Simulation summary

At the r2SCAN+rVV10 level, the band of the Zn-F stretch of F bonded to two Zn (mixed with the antisymmetric Zn-F stretch of F bonded to two Zn; antisymmetric Zn-F stretch of F bonded to three Zn; one mode per cell) on fluorinated wurtzite ZnO(10-10), with 11.9 F per nm² (in-plane cell area of 1.3 nm²) (remark: not checked against measurements) shows an infrared band strength per cell for out-of-plane polarisation of 0.0 km/mol.
According to r2SCAN+rVV10, the band of the umbrella of SiH3 bonded to Ge (one mode per cell) at the reacting site after the step SiH3CH3(g) → SiH3* + CH3* (at neighbouring atoms of two dimers in one row (bare Ge and bare Ge)) on otherwise H-covered Si(001)-2×1 (2.4 nm² cell) (remark: not checked against measurements; this method's intensities are noisy on Si and Ge, and weak ones by twofold or more; the product may have lower forms) has an infrared band strength per cell for out-of-plane polarisation of 140 km/mol.
At the r2SCAN+rVV10 level, the band of the antisymmetric Si-F stretch of F bonded to Si (one mode per cell) on amorphous SiO₂ with a surface F coverage of 4.1 nm⁻² (in-plane cell area of 1.5 nm²) (remark: not checked against measurements; one small patch, and a learned potential made the glass) shows an infrared band strength per cell for out-of-plane polarisation of 100 km/mol.
At the rev-vdW-DF2 level, the band of the Ge-O stretch of OH bonded to Ge (2 modes per cell) at the reacting site before the step O-H* + Hf(NEtMe)4 → O-Hf(NEtMe)3* + HNEtMe on Ge(100)-(2×1) with coadsorbed OH and H (one pair per dimer, all OH along one edge of the dimer row) (in-plane cell area of 1.3 nm²) (remark: not checked against measurements) shows an infrared band strength per cell for out-of-plane polarisation of 49 km/mol.
According to GGA-PBEsol, the band of the C-F stretch of CF bonded to C and two F (mixed with the skeletal bend at C bonded to C and three F; one mode per cell) at the reacting site after the step OH* + CF3COOH → O2CCF3* + H2O on OH-covered monoclinic HfO₂(1̄11) (2.3 terminal OH nm⁻², 2.3 bridging OH nm⁻²) (in-plane cell area of 1.3 nm²) (remark: not checked against measurements; the product may have lower forms) has an infrared band strength per cell for out-of-plane polarisation of 100 km/mol.
At the r2SCAN+rVV10 level, the band of the antisymmetric C-H stretch of CH3 bonded to C (6 modes per cell) at the reacting site after the step N-H* + Hf(NEtMe)4 → N-Hf(NEtMe)3* + HNEtMe on NH₂/H-terminated AlN(101̄0) (one NH₂ on each surface Al, one H on each surface N) (in-plane cell area of 0.9 nm²) (remark: not checked against measurements; noisy force constants; the product may have lower forms) shows an infrared band strength per cell for out-of-plane polarisation of 34 km/mol.
According to r2SCAN+rVV10, the band of the symmetric N-H stretch of weakly hydrogen-bonded NH2 bonded to Si (4 modes per cell) at the reacting site after the step N-H* + MoF6 → N-MoF5* + HF on β-Si3N4(0001) with 6.0 NH2 and 6.0 NH per nm² (1.5 nm² cell) (remark: not checked against measurements; the product may have lower forms) has an infrared band strength per cell for out-of-plane polarisation of 29 km/mol.
According to r2SCAN+rVV10, the band of the O-C stretch of CH3 bonded to O (mixed with the bend of OH bonded to two Al and Hf; one mode per cell) at the reacting site after the step O-H* + Hf(MeCp)2Me(OMe) → O-Hf(MeCp)2(OMe)* + CH4 on hydroxylated (0001) surface of α-Al₂O₃ at a bridging OH coverage of 15.3 nm⁻² (in-plane cell area of 1.4 nm²) (remark: not checked against measurements; the product may have lower forms) has an infrared band strength per cell for out-of-plane polarisation of 40 km/mol.
According to r2SCAN+rVV10, the band of the symmetric Pt-O stretch of O bonded to three Pt (4 modes per cell) on Pt(111), with a quarter layer of O in fcc hollows (2×2) (1.1 nm² cell) (remark: not checked against measurements) has an infrared band strength per cell for out-of-plane polarisation of 11 km/mol.